Calculated properties

amorphous HfO2 on monolayer MoS2, S atom (bonded to 3 Mo at 2.38 to 2.39 Å; 1.6 Å into the monolayer MoS2 from the interface) in a stack
functional: HSE06 on HSE06+D3(BJ) geometries
remark: one small model of the interface
IAO partial charge on S in the ground state: -0.20 e